Calculated properties

## Cd3BeS4 in Pmn2_1
HSE06 with spin-orbit coupling results
minimum direct gap minus fundamental gap from HSE06 with spin-orbit coupling: 0.00 eV
HSE06 band gap reduction due to spin-orbit coupling: 0.01 eV

## BiHg2I2 in P-1
HSE06 with spin-orbit coupling results
minimum direct gap minus fundamental gap from HSE06 with spin-orbit coupling: 0.27 eV
HSE06 band gap reduction due to spin-orbit coupling: 0.35 eV

## CuAu-I-type Ga2SbAs
HSE06 with spin-orbit coupling results
minimum direct gap minus fundamental gap from HSE06 with spin-orbit coupling: 0.00 eV
HSE06 band gap reduction due to spin-orbit coupling: 0.20 eV

## Ga5As3Se3 in Cm
HSE06 with spin-orbit coupling results
minimum direct gap minus fundamental gap from HSE06 with spin-orbit coupling: 0.00 eV
HSE06 band gap reduction due to spin-orbit coupling: 0.06 eV